formula	system	functional	remark	result
Si cluster model Si(SiH3)3-H undergoing Si-H oxidation by aqueous ClO⁻	1 M etchant, +3 explicit H2O, multi-step oxidation	DLPNO-CCSD(T)/CBS//B3LYP-D4 plus ωB97M-V/SMD solvation	this method missed its lab check	Gibbs energy change ΔG for forming the prereaction complex from the separated reactants at 25 °C 40.5 kJ/mol; relative Gibbs energy of TS1 (Si-O formation, 25 °C, separated reactants taken as zero) 64.3 kJ/mol; ΔG of the adduct intermediate with respect to the separate reactants at 25 °C 60.3 kJ/mol; Gibbs energy of the second transition state relative to the separated reactants (H-O forms, Si-H breaks and O-Cl breaks, 25 °C) 92.5 kJ/mol; ΔG of the product complex vs. separated reactants (25 °C) -357.6 kJ/mol
gas-phase oxidative addition Mo(CH2CHCH2)Cp(CO) + H2 → MoH2(CH2CHCH2)Cp(CO)	-	ωB97X-D3(BJ)	-	molar entropy of the transition structure for elementary step 2 of 2 on the singlet PES relative to the separated reactants (298 K, 1 bar) -124.5 J/(mol K); ΔZPE‡ relative to separated reactants (singlet path, step 2 of 2) 13.6 kJ/mol
amorphous In-Ga-Zn-O (In:Ga:Zn = 1:1:4)	Zn atom (bonded to 4 O; 3.40 Å from the defect) at an O vacancy holding one H (charge +1; as H on metal; the missing O was bonded to 1 Ga and 3 Zn; nearest metals Ga at 1.7 Å, Zn at 1.9 Å, Zn at 2.5 Å, Zn at 2.6 Å and Zn at 3.2 Å)	DFT (r2SCAN)	such values missed their lab check; a learned potential made the glass; includes a lasting rearrangement of the glass	electric quadrupole interaction constant C_Q(⁶⁷Zn) 18.4 MHz; electric-field-gradient (EFG) asymmetry η 0.77
the aqueous equilibrium [Hf(OH)2(H2O)6]²⁺ + C2H8O7P2 ⇌ [Hf(C2H6O7P2)(H2O)6]²⁺ + 2 H2O	ligand, in any protonation state: 1-hydroxyethane-1,1-diphosphonate	ωB97M-V/SMD//B3LYP-D4 with 12 explicit outer waters	not checked against measurements, and ωB97M-V/SMD's mean absolute error on binding constants is 1.8 log units	decadic logarithm of Keq at 25 °C 13.4; standard Gibbs free energy of reaction at 25 °C -76.5 kJ/mol
homogeneous gas-phase protolytic reaction between MoO2Cl2 and H2O2 producing MoO2(OOH)Cl and HCl	-	transition-state theory with Eckart tunneling on ωB97M-V//ωB97X-D3(BJ)	this method missed its lab check on rates	log10 P_rxn (per collision, T = 100 °C, high-pressure limit) -11.6; log10 P_rxn (per collision, T = 200 °C, high-pressure limit) -10.3; log10 P_rxn (per collision, T = 300 °C, high-pressure limit) -9.4; log10 P_rxn (per collision, T = 400 °C, high-pressure limit) -8.8
clean (110) facet of Mo	reaction MoO2Br2 → MoOBr2* + O* at a full inhibitor layer of acetylacetone (enol) (bound by Hacac → C5H7O2* + ½ H2; 3.3 per nm²), lateral cell area: 1.54 nm²	r2SCAN+rVV10	-	transition-state Bader charge of the reacting O atom -1.03 e
polar o-Hf0.5Zr0.5O2 with 3.12% of the cations replaced by Ca and 1.56% of the O sites left vacant as compensation	(001) film, -3% biaxial strain, one Zr16Hf15CaO63 SQS	r2SCAN+rVV10	not checked against measurements	calculated Eg (counting any defect levels) 4.0 eV
gas-phase dissociative ionization e⁻ + Zn(MeCp)2 → Zn(MeCp)⁺ + MeCp + 2 e⁻	-	PBE0-D3(BJ)//ωB97X-D3(BJ)	not checked against measurements	thermodynamic energy threshold E_thr at 0 K 9.83 eV